formula  space group  functional  result
Sr₂(CO₃)(SeO₃)  No. 11  HSE06  calculated smallest direct gap 6.03 eV
YAgSe₂  No. 113  HSE06  calculated smallest direct gap 1.83 eV
In₃Cr₅O₁₂  No. 199  r2SCAN+U  calculated smallest direct gap 2.57 eV
SnGe₂O₆  No. 149  HSE06  calculated smallest direct gap 2.54 eV; ρ 6.70 g/cm3; decomposition energy ΔEd (compound minus competing phases) 217 meV atom⁻¹
ordered ScOI₀.₅Cl₀.₅  No. 25  HSE06  calculated smallest direct gap 3.29 eV
LiSi₇S  No. 164  HSE06  calculated smallest direct gap 2.05 eV
delafossite LaCuO2  R-3m  HSE06  calculated smallest direct gap 3.94 eV
NaNbTeS  No. 186  HSE06  calculated smallest direct gap 1.46 eV